Calculated properties

* TiRu3 (P63/mmc): DFT-PBEsol (remark: without LO-TO splitting) highest phonon wavenumber at q = 0 (without LO–TO splitting) 252 cm⁻¹
* rhombohedral Ga2In3N4As (R3m), +2.25% uniaxial strain along [0001]: DFT-PBEsol (remark: without LO-TO splitting) highest phonon wavenumber at q = 0 (without LO–TO splitting) 622 cm⁻¹